Computed values

At the DFT (r2SCAN) level, AgIrPr2 [P21/m] (remark: 4f moments left out) shows a magnetic moment of 0.00 Bohr magnetons per atom.
At the DFT (r2SCAN) level, TaPd3 [Pmmn] shows a magnetic moment of 0.00 Bohr magnetons per atom.
At the r2SCAN+D4 level, Y2O2(CO3) [Cmcm] shows a magnetic moment of 0.00 Bohr magnetons per atom.
According to DFT (r2SCAN), WZr3C4 [Cmmm] has a magnetic moment of 0.00 Bohr magnetons per atom.
According to DFT (r2SCAN), V3Mg4AgO12 [I-42d] has a magnetic moment of 0.00 Bohr magnetons per atom.
According to DFT (r2SCAN), Ta2MgC [P-3m1] has a magnetic moment of 0.00 Bohr magnetons per atom.
According to DFT (r2SCAN), Ti15O14N7 [R3] has a magnetic moment of 0.00 Bohr magnetons per atom.
According to DFT (r2SCAN), Hf2YB6 [P6/mmm] has a magnetic moment of 0.00 Bohr magnetons per atom.
According to DFT (r2SCAN), Ir2W [Pnma] has a magnetic moment of 0.00 Bohr magnetons per atom.
At the HSE06+D3 level, Ti6TeS14 [R-3] shows a magnetic moment of 0.00 Bohr magnetons per atom.
According to r2SCAN+U, Cs2La2Ti3O10 [I4/mmm] has a magnetic moment of 0.00 Bohr magnetons per atom.
According to DFT (r2SCAN), Ga8Pd3Sm3 [Immm] (remark: 4f moments left out) has a magnetic moment of 0.00 Bohr magnetons per atom.
According to DFT (r2SCAN), Mg4CdO5 [I4/m] has a magnetic moment of 0.00 Bohr magnetons per atom.
At the r2SCAN+rVV10 level, OsAsSe [P21/c] shows a magnetic moment of 0.00 Bohr magnetons per atom.
At the DFT (r2SCAN) level, Sn7InCu4Rh4Zr8 [P2] shows a magnetic moment of 0.00 Bohr magnetons per atom.
According to DFT (r2SCAN), SnRh2Ac [Cmcm] has a magnetic moment of 0.00 Bohr magnetons per atom.
According to DFT (r2SCAN), Au8GeAs15 [P1] has a magnetic moment of 0.00 Bohr magnetons per atom.
At the DFT (r2SCAN) level, HgAg3 [Amm2] shows a magnetic moment of 0.00 Bohr magnetons per atom.
According to r2SCAN+rVV10, BaMg2Ir2 [P4/nmm] has a magnetic moment of 0.00 Bohr magnetons per atom.
At the DFT (r2SCAN) level, La4Si4O13 [Pc] shows a magnetic moment of 0.00 Bohr magnetons per atom.
According to DFT (r2SCAN), Y3InAs3 [P4/nmm] has a magnetic moment of 0.00 Bohr magnetons per atom.
According to DFT (r2SCAN), TiNi6Pt4ZnAl8 [I4/mmm] has a magnetic moment of 0.00 Bohr magnetons per atom.
According to DFT (r2SCAN), VLi2B4 [R-3m] has a magnetic moment of 0.00 Bohr magnetons per atom.
According to r2SCAN+rVV10, In3TeSe3 [R-3] has a magnetic moment of 0.00 Bohr magnetons per atom.